First-principles data

- CH₂CHCHC adsorbed on the Ru(0001) surface: RPBE//rev-vdW-DF2 (remark: the same calculation in rev-vdW-DF2 missed its lab check) formation energy referenced to gas-phase CH₄ and H₂ 4.41 eV
- amorphous In-Ga-Zn oxide (In:Ga:Zn = 1:3:2), O atom (bonded to 1 Ga and 2 Zn; 3.04 Å from the defect) at interstitial H (charge +1; as a hydroxyl; nearest metals Zn at 2.2 Å, Zn at 2.4 Å, Ga at 2.4 Å, Zn at 2.5 Å and Zn at 2.5 Å): r2SCAN (remark: such values missed their lab check; a learned potential made the glass) ¹⁷O quadrupole coupling constant (C_Q) 5.56 MHz, EFG tensor asymmetry 0.64
- diamond cubic silicon (Fd-3m), substitutional boron atom neighboring a manganese interstitial defect, charge +1, spin 5/2, about C3v symmetry, nucleus: B with 4 Si at 2.09 to 2.18 Å and 1 Mn at 2.21 Å, part of the defect, 2.21 Å from the atom with the most spin: HSE06 ¹¹B quadrupolar coupling constant CQ -0.71 MHz, asymmetry parameter of the electric-field-gradient (EFG) tensor 0.00, Voronoi spin population of the atom 0.054 electrons, s-orbital spin population in the atom's PAW sphere -0.005 electrons, l = 1 component of the spin population in the atom's PAW sphere 0.017 electrons
- free-standing (111) slab of polar orthorhombic (Pca21) HfO₂ with 2 cation layers, polar axis c, with 1 × (OH⁻ added on the positive face and H⁺ added on the negative face) per 45 Å² cell: r2SCAN+rVV10 (remark: not checked against measurements) σ_surf along the 7.11 Å cell vector (tension-positive convention) 3.86 N/m, tension-positive surface stress at right angles to the cell's 7.11 Å side 3.06 N/m, absolute off-diagonal component of the surface stress tensor, with one axis along the 7.11 Å cell edge 0.15 N/m
- thermal ALD of RhSi on Si-terminated MnP-type RhSi(011) (axes b < a < c) from RhH(PF3)4, then SiCl4, then H2, doses: 10 Pa for 2 s then 100 Pa for 10 s then 100 Pa for 10 s, with 5 s purges: a mean-field microkinetic model on r2SCAN+rVV10//rev-vdW-DF2 (worse than guessing on published processes) (remark: this model missed its lab check; growth from the precursor alone may be false; no growth of RhSi, with solid Rh2P favoured; that may be false, as this functional puts deposition too far uphill) net GPC (Rh, 100 °C) 0.00 atoms/nm², net GPC (Si, 100 °C) 0.00 atoms/nm², net GPC (Rh, 200 °C) 0.00 atoms/nm², net GPC (Si, 200 °C) 0.00 atoms/nm²
- titanium (P6₃/mmc), Mg on Ti's site at the I2 stacking fault on (0001): r2SCAN (remark: this method probably overstates the magnetism) dNN(Mg), site closest to fault plane 2.963 Å, dNN(Mg) far from the fault 2.916 Å, relaxation volume at a bulk-like site far from the fault plane 2.7 Å³
- gas-phase reaction SiCl2(OH2) → SiCl2 + H2O: a collision-limit estimate on CCSD(T)//PBE0-D3(BJ) (remark: not checked against measurements; at the collision or kT/h limit) upper limit of log10 k∞ (k∞ in s⁻¹) at 300 °C 13.1, upper limit of log10 k∞ (k∞ in s⁻¹) at 400 °C 13.1
- V_O in low-density a-InGaZnO₄ (5.53 g/cm³), 168-atom sample no. 7, Fermi level at the conduction band minimum, against ½O2: HSE06 (relaxed in HSE06) (remark: a learned potential made the glass; not checked against measurements) minimum formation energy among the sites for charge +2 2.40 eV
- bare Mo(110), reaction C7H5O* + H2 → benzaldehyde + H* at a full inhibitor layer of benzaldehyde (bound by benzaldehyde → C7H5O* + ½ H2; 2.0 per nm²), 1.54 nm² cell: optB88-vdW//r2SCAN+rVV10 (remark: r2SCAN+rVV10 missed its lab check on layers' densities and losses; a barrierless path may exist; the saddle covers only part of the step; the saddle may be that of another motion; the top comes before the co-reactant splits) energy barrier with respect to the adsorbed state 0.14 eV, ETS − E(separated reactants) -0.02 eV, max ΔE‡ from a minimum on the path 0.85 eV
- α-cristobalite SiO₂(101) with 4.9 single Si-OH groups per nm², reaction O-Hf(OMe)3* + H2S → O-Hf(OMe)2(SH)* + MeOH (co-reactant's ligand exchange; following O-H* + Hf(OMe)4 → O-Hf(OMe)3* + MeOH; the grafted Hf is bonded to one O and one OH of the surface), 1.63 nm² cell: RPBE//r2SCAN+rVV10 (remark: r2SCAN+rVV10 missed its lab check on barriers) activation energy with respect to the adsorbed reactant 0.17 eV, saddle-point energy relative to the separated reactants 0.33 eV, Eb,rev referenced to the adsorbed products 0.36 eV, overall barrier height, largest energy difference between any state and a later, higher one, counting desorption 0.33 eV
- aqueous Si-Si bond oxidation by H₂O₂ with added HCl in the SiH(SiH₃)₂-SiH₃ cluster used to model silicon, 3 further explicit waters, etchant at 1 mol/L, its parts already together, one-step oxidation: LC-ωPBE-D3(BJ)/SMD//B3LYP-D4 (remark: this method missed its lab check; the change with temperature is unreliable) log10(k_Eyring/s⁻¹) per bond at 80 °C with 1 mol/L pre-associated etchant -13.2
- polar orthorhombic (Pca21) Hf0.5Zr0.5O2 with Al on 6.25% of the cation sites, Y on 6.25% of the cation sites and compensating vacancies on 3.12% of the O sites, stress-free, one quasi-random Hf14Zr14Al2Y2O62 cell: r2SCAN+rVV10 ECN(Y) 6.2, average bond distance of Y to its bonded neighbors 2.262 Å, ECN(O) 3.3, average bond distance of O to its bonded neighbors 2.116 Å
- interstitial N at the coincidence interface of B20 CoSi(001) with Ti(0001), one solute atom per 1.15 nm², matched at 6:15 surface cells, rotated by 0°, Ti strained by 3.4% and -0.5%: r2SCAN (remark: not checked against measurements; an idealized interface, with no sites tried inside the Ti; the partner has distorted; the host has moments that may be an artifact; the interface was relaxed in a higher electronic state; the conductor would break within itself first) E_seg,FS (interstitial site in bulk CoSi, solute on the CoSi fracture surface, negative if favourable) -3.16 eV
- Si–Si bond cleavage by water in the Si cluster model Si(SiH₃)₂(OH)-SiH₃ in the aqueous phase, 6 further explicit waters, in pure water, associative path: PBE0-D3(BJ)/SMD//B3LYP-D4 (remark: this method missed its lab check; the change with temperature is unreliable) common logarithm of the transition-state theory (TST) rate per bond per second in pure water at 80 °C -1.8, common logarithm of the transition-state theory (TST) rate per bond per second in pure water at 160 °C -1.0
- protolytic elimination of CH₃CHCH₂ from Pt(CH₂CHCH₂)₂ + HCl to form Pt(CH₂CHCH₂)Cl in the gas phase: transition-state theory with Eckart tunneling on r2SCAN-D4//ωB97X-D3(BJ) (remark: the same calculation in ωB97M-V missed its lab check on rates; a lower saddle may exist) log₁₀[k∞(100 °C)/(cm³ molec⁻¹ s⁻¹)] -21.1, log₁₀[k∞(200 °C)/(cm³ molec⁻¹ s⁻¹)] -19.4, log₁₀[k∞(300 °C)/(cm³ molec⁻¹ s⁻¹)] -18.2, log₁₀[k∞(400 °C)/(cm³ molec⁻¹ s⁻¹)] -17.4
- H-covered Ge(110), reaction SiH2Cl2(g) + H* → SiH2Cl* + HCl(g) (exchange with a surface group; the two bonds swap partners) at a surface Ge atom, 1.36 nm² cell: r2SCAN+rVV10 (remark: not checked against measurements) activation energy with respect to the adsorbed reactant 2.13 eV, saddle-point energy relative to the separated reactants 1.87 eV, Eb,rev referenced to the adsorbed products 1.45 eV, overall barrier height, largest energy difference between any state and a later, higher one, counting desorption 2.13 eV
- gaseous IrF6⁻, triplet, anion of: iridium hexafluoride: B2GP-PLYP-D3(BJ)//ωB97X-D3(BJ) (remark: the singlet is spin-contaminated, so the true gap is probably about twice this) singlet–triplet electronic energy gap (ES − ET) 0.32 eV
- wurtzite gallium(III) nitride, native nitrogen interstitial, charge +1, spin 1, about Cs symmetry, nucleus: Ga with 4 N at 1.92 to 1.95 Å, 4.58 Å from the atom with the most spin, mean of 2 alike: r2SCAN on HSE06 geometries (remark: the isotropic part lacks core polarization; in a test radical the isotropic part was over 25% off the all-electron value) ⁶⁹Ga isotropic hyperfine coupling 8.03 MHz, b(⁶⁹Ga) (axial hf term, A∥ = a + 2b) 1.01 MHz
- zirconium disilicide (Cmcm), stoichiometric crystal: PBEsol + transition-state theory with r2SCAN vibrations (remark: the same calculation in r2SCAN missed its lab check on diffusion in compounds; a lower path may exist) diffusion activation energy Q of Si along [100] for net transport, not tracer diffusion, at 300 °C 2.46 eV, log₁₀ of the a-axis Si diffusivity for net mass transport (not the tracer diffusivity) in cm²/s at 100 °C -34.0, log₁₀ of the a-axis Si diffusivity for net mass transport (not the tracer diffusivity) in cm²/s at 300 °C -22.4, log₁₀ of the a-axis Si diffusivity for net mass transport (not the tracer diffusivity) in cm²/s at 400 °C -19.2
- amorphous In-Ga-Zn oxide (In:Ga:Zn = 1:1:2), O atom (bonded to 1 In, 1 Ga and 2 Zn at 1.82 to 2.54 Å), defect-free, quenched sample 6: LAK on r2SCAN geometries (remark: such values missed their lab check; a learned potential made the glass; the sign means little, as η is near 1) ¹⁷O quadrupole coupling constant (C_Q) -2.64 MHz
- LuRu₃B₂ (P6/mmm): LAK (remark: not checked against measurements; the lattice has imaginary phonons at 295 K in one or more functionals) areal ballistic conductance for transport normal to the (0001) plane 0.799 ×10¹⁵ S/m², areal ballistic conductance for transport normal to the (10-10) plane 0.580 ×10¹⁵ S/m², areal ballistic conductance for transport normal to the (11-20) plane 0.583 ×10¹⁵ S/m², areal ballistic conductance for transport normal to the (10-11) plane 0.747 ×10¹⁵ S/m², ballistic conductance per area, mean over all planes 0.670 ×10¹⁵ S/m²
- α-Al2O3 (R-3c), Fe on Al's site, charge 0, spin 5/2, about C3 symmetry, nucleus: Al with 6 O at 1.86 to 1.97 Å, 2.71 Å from the atom with the most spin: HSE06 (remark: the isotropic part lacks core polarization) smallest-magnitude principal component of A(²⁷Al) -1.04 MHz, aluminum-27 A-tensor principal value ranked second by magnitude -1.04 MHz, aluminum-27 A-tensor principal value with the largest magnitude 1.64 MHz
- titanium monosilicide(110) slab (Pnma), outer planes as cut: Ti/Si/Si/Ti at depths of 0.0/0.4/0.7/1.1 Å, axes: 6.5 × 3.6 × 5.0 Å: r2SCAN+rVV10//rev-vdW-DF2 (remark: not checked against measurements) surface energy σ 2.1 J m⁻²
- H/W(110) at a coverage of 14.2 atoms/nm², recoil ejection of W from the surface, kick along the outward normal to the W atom, which has 10 W-W and 3 W-H bonds to the surface and lies 1.10 Å below the highest atom, 0.85 nm² cell at 0 K, one trajectory after a recoil of 11.39 eV: r2SCAN molecular dynamics spin moment inside the atomic spheres of the tungsten at 170.9 fs 4.41 Bohr magnetons, spin moment inside the atomic spheres of the tungsten at 227.29 fs 4.51 Bohr magnetons, spin moment inside the atomic spheres of the tungsten at 296.69 fs 4.55 Bohr magnetons